Computed values

## CH3CH(CH3)NC(CH3)(O)NCH(CH3)CH3(a) → CH3CH(CH3)NC(CH3)(O)NC(CH3)CH3(a) + H(a) on the Co(0001) facet
harmonic transition-state theory on r²SCAN+rVV10//rev-vdW-DF2 results
remark: the same calculation in rev-vdW-DF2 missed its lab check on barriers
lg(k_fwd/s⁻¹) at 200 °C: 9.0
lg(k_fwd/s⁻¹) at 300 °C: 9.7
lg(k_fwd/s⁻¹) at 400 °C: 10.1
base-10 logarithm of the per-site reverse rate constant in s⁻¹ at 300 °C and unit coverages: 7.4

## AlCl3 adsorbed on fluorinated MgO(111), with 13.1 bridging F per nm², non-dissociative adsorption, θ = 1.09 nm⁻²
rev-vdW-DF2//r²SCAN+rVV10 results
remark: not checked against measurements; counts from the monomer, though the vapour can be largely dimers
adsorption energy, negative when adsorption is favourable: -0.42 eV

## the reaction CCHCH2CHCCH2CH2CHO* + O* → CCHCH2CCCH2CH2CHO* + OH* on Ru(0001)
rev-vdW-DF2 results
remark: this method missed its lab check
activation barrier from reactants adsorbed at infinite separation: 1.33 eV

## Sb in place of one Al atom 4.0 Å below the Al-terminated Al3Ta(110) surface
RPBE on rescaled rev-vdW-DF2 geometries results
remark: the same calculation in rev-vdW-DF2 missed its lab check on pure metals
substitution energy of Sb for Al (Sb referenced to gas-phase SbH3 minus 3/2 H2, Al to solid Al): 0.94 eV

## hydroxylated (101) surface of α-cristobalite SiO2, 4.9 OH nm⁻², all single silanols, reaction O-HfCl3* + OH → O-HfCl2(OH)* + Cl (ligand's substitution by a radical; following O-H* + HfCl4 → O-HfCl3* + HCl; the grafted Hf is bonded to one O and one OH of the surface), surface supercell of 1.63 nm²
rev-vdW-DF2//r²SCAN+rVV10 results
remark: not checked against measurements; an electron probably moves on adsorption; the surface has already gained unpaired spins
adsorption energy before reaction (negative if bound): -1.63 eV

## SiH2(NHtBu)2 adsorbed on bare Ir(111), coverage 0.63 per nm², reacted: split into SiC8H20N2 (on Ir) and 2 × H (on Ir), 2 Si-H bonds opened
r²SCAN+rVV10 results
remark: this method missed its lab check; other products may be lower
E_ads for reactive adsorption from the gas phase (negative if exothermic): -4.52 eV

## Pca2_1 ZrO2:Nb with 12.5% Nb and 3.12% charge-compensating vacancies, both on the cation sublattice, unstressed, a single quasi-random Zr27Nb4O64 supercell, uniform P reversal in which polar and spacer layers trade places
r2SCAN results
remark: the same calculation in r2SCAN+rVV10 missed its lab check; real films switch at far lower fields
theoretical intrinsic coercivity from the steepest slope of the polarization-reversal path, forward: 8.5 MV/cm
intrinsic coercive field from max. dE/dP along the path, backward switching: 5.9 MV/cm

## rutile TiO2 with 2 Sc for Ti and 1 O vacancy in 8 formula units, lowest arrangement found, (101) film clamped to the lattice of MoO2, space group P1, the ideal rutile cell's axes
PBEsol on r²SCAN+rVV10 geometries results
remark: not checked against measurements
average oxygen Born charge along a: -2.55 e
avg. O Born effective charge (BEC, bb component): -2.70 e
mean Born effective charge Z*cc of O: -3.12 e

## orthorhombic nickel monosilicide (NiSi) in Pnma, free-standing (001) slab, 3.06 nm thick,, slab of 44 atomic layers cleaved to leave Si 0.59 Å above the underlying Ni plane on each face
RPBE on rescaled r²SCAN geometries results
remark: a slightly lower magnetic state may exist
electronic density of states at the Fermi energy, N(EF): 0.351 states/(eV atom)

## the gas-phase dissociative electron attachment e⁻ + SiOI2 → SiOI⁻ + I
B2GP-PLYP-D3(BJ)//ωB97X-D3(BJ) results
remark: not checked against measurements
thermodynamic threshold energy at 0 K: -0.56 eV

## amorphous indium gallium zinc oxide with an atomic ratio of In:Ga:Zn = 1:1:4, O atom (neighbours Ga at 1.83 Å (which has 4 O), Zn at 1.98 Å (4 O), In at 2.14 Å (5 O)), pristine, quenched model 3, 1 eV broadening, energies calibrated against the measured ZnO peak
r²SCAN with half a core hole results
remark: not checked against measurements; a learned potential made the glass
cross section at the 1st of 3 maxima in the O K-edge NEXAFS spectrum: 1.12 Mb
O K-edge absorption cross section at the 2nd of 3 peaks: 0.64 Mb
maximum cross-section of the 3rd of 3 peaks in the O K-edge absorption spectrum: 0.52 Mb

## an O vacancy near the interface of amorphous HfO2 on amorphous InGaZnO4, 2.6 Å into the amorphous InGaZnO4 from interface 2, total charge 0, reaction: the O vacancy + H2 → 2 H on its cations
RPBE results
remark: one path at one site in one model; not checked against measurements
barrier for the forward reaction: 0.58 eV
reverse barrier: 0.73 eV
ΔE_rxn: -0.15 eV

## layered hexagonal phase of AlN with a scandium cation fraction of 8.33%, constrained to stay flat, lattice-matched in plane to wurtzite (0001), biaxially strained by -3%, one SQS supercell (Al44Sc4N48)
r2SCAN results
remark: not checked against measurements
energy above the wurtzite film: 645.2 meV per formula unit

## amorphous indium gallium zinc oxide with an atomic ratio of In:Ga:Zn = 3:1:2, In atom (bonded to 5 O; to 6 O without the defect; 2.48 Å from the defect) at an O vacancy (charge +2; the missing O was bonded to 3 In and 1 Zn; nearest metals In at 2.4 Å, In at 2.5 Å, In at 2.6 Å, Zn at 2.8 Å and In at 3.5 Å)
r2SCAN results
remark: such values missed their lab check, which had only other elements; a learned potential made the glass
QCC C_Q for In-115: -132 MHz
ηQ: 0.89

## amorphous indium gallium zinc oxide with an atomic ratio of In:Ga:Zn = 2:1:3, Zn atom (bonded to 4 O and 1 H; to 5 O without the defect; 2.01 Å from the defect) at an O vacancy holding one H (charge +1; as H on metal; the missing O was bonded to 1 In, 2 Ga and 1 Zn; nearest metals Ga at 1.8 Å, Zn at 2.0 Å, Ga at 2.3 Å, In at 2.6 Å and In at 3.3 Å)
HSE06 on r²SCAN geometries results
remark: such values missed their lab check; a learned potential made the glass
⁶⁷Zn quadrupolar coupling constant C_Q: 16.7 MHz

## tetragonal zirconium orthosilicate (ZrSiO4) in I41/amd, Zr vacancy, charge state -4
r2SCAN results
remark: such values missed their lab check, which had only other elements
mean initial-state Zr 3d binding energy shift of 4 atoms at 3.5 Å from the defect centre, relative to the pristine crystal: -1.48 eV

## amorphous Al2O3 with 7.2 OH per nm², dicarbonyl(methylcyclopentadienyl)(nitrosyl)molybdenum adsorbed on a full inhibitor layer of acetylacetone (enol) (bound by Hacac + OH* → C5H7O2* + H2O; 3.6 per nm²), less one molecule per cell,, 1.11 nm² cell
transition-state theory on optB88-vdW//r²SCAN+rVV10 results
remark: not checked against measurements; one patch of a glass that a learned potential made; the slab has a lower form; with estimated vibrations
Arrhenius E_des for intact molecular desorption at 250 °C: 0.75 eV
common logarithm of k_des in s⁻¹ for the molecularly adsorbed species leaving intact at 150 °C: 8.9
common logarithm of k_des in s⁻¹ for the molecularly adsorbed species leaving intact at 250 °C: 10.7
common logarithm of k_des in s⁻¹ for the molecularly adsorbed species leaving intact at 350 °C: 11.8

## the gas-phase reaction BH2(OH) → BH + H2O
r²SCAN-D4//PBE0-D3(BJ) results
remark: not checked against measurements; the program warned about an electronic state
reaction enthalpy at 298 K: 509.5 kJ mol⁻¹

## a-Si3N4 (NH2 areal density = 4.3 nm⁻², NH areal density = 4.3 nm⁻²), etch step (*N)3Si(NH2) + HF(g) + H2O(g) → (*N)2SiF(NH2) + *NH + H2O(g) (HF breaking the Si-N back bond, with H2O as the proton's relay), at the silicon atom originally bound to nitrogen at 1.72, 1.75, 1.77 and 1.77 Å, with the 1.77 Å bond being cleaved, 1.16 nm² slab model
r²SCAN+rVV10 results
remark: this method missed its lab check on barriers; a lower path may exist; its edge-sharing tetrahedra may be unusually reactive; one patch of a glass that a learned potential made; one site of one small amorphous model; the surface is metastable, as it has a lower form
E_act (adsorbed reactants → TS): 1.68 eV
transition-state energy minus the sum of the isolated reactant energies: 0.27 eV
reverse barrier height measured from the adsorbed product state: 1.97 eV

## silicon-I, substitutional Mn impurity, charge -1, spin 2, about Cs symmetry, nucleus: Si with 4 Si at 2.33 to 2.36 Å, 3.89 Å from the atom with the most spin, mean of 2 alike
DD-PBE0 on HSE06 geometries results
remark: may be spin-contaminated
atomic spin population (Voronoi partitioning): 0.017 electrons

## isolated Si⁰–Bi⁰ atom pair, head-on approach along the lowest potential curve found, at the stated c.m. energy
scalar-relativistic LDA results
remark: not checked against measurements
distance of closest approach at 300 eV: 0.838 Å
distance of closest approach at 1000 eV: 0.595 Å
distance of closest approach at 3000 eV: 0.4131 Å

## H–I bond cleavage in adsorbed HI on Cu(111), leaving H* and I*
rev-vdW-DF2 results
remark: not checked against measurements
reaction energy at infinite separation of the adsorbed species: -1.59 eV

## rock salt GaN with Li on 8.33% of the cation sites and Nb on 8.33% of the cation sites, stress-free, one quasi-random Ga40Li4Nb4N48 cell
HSE06 on r²SCAN+rVV10 geometries results
remark: this method missed its lab check
calculated E_gap (counting any defect levels): 2.52 eV

## gaseous PCl2(OSiMe3), name: dichloro(trimethylsiloxy)phosphine
ωB97X-D3(BJ) results
vibrational zero-point energy: 3.287 eV